| Formula | Space group | System | Functional | Remark | Highest zone-center phonon [cm-1] |
|---|---|---|---|---|---|
| WPd2Ag | P4/mmm | - | MACE-MPA-0 (machine-learned potential) | without LO-TO splitting | 169 |
| BaAlGeF | #129 | - | PBEsol | without LO-TO splitting | 319 |
| Ti3Cu2 | #139 | under 4 GPa pressure | r2SCAN | without LO-TO splitting | 308 |
| In2Al3P4Sb | #160 | ε_biax = +1% in the (11-20) plane | PET-OMat-S (machine-learned potential) | without LO-TO splitting | 417 |
| TiWCAs | P-6m2 | - | PBEsol | without LO-TO splitting | 654 |
| Mo2SiC | Imm2 | - | PBEsol | without LO-TO splitting | 544 |
| TlCdRhI6 | P312 | - | r2SCAN | without LO-TO splitting | 194 |
| Ba2LaO3F | #129 | - | PBEsol | without LO-TO splitting | 555 |